With TASK, we obtain for the (11-20) face of RaO (space group P63/mmc) (3.9 Å film) an ionization energy of 1.59 eV.
Calculations on the (001) face of ordered Si0.5Ge0.5 (space group C2/m) (13.4 Å film, hydrogen-capped) with optB88-vdW (remark: doubtful: the cell's symmetry or starting geometry may have kept it from a lower structure) yield an ionization energy of 4.92 eV.
Calculations on the (010) face of CdTe (space group Pbca) (9.2 Å film) with HSE yield an ionization energy of 5.94 eV. In the lab, CdTe (F-43m) shows an ionisation energy of 5.7 eV.
Calculations on the (11-20) face of Al3B2As5 (space group R3m) (3.7 Å film) with HSE yield an ionization energy of 5.83 eV.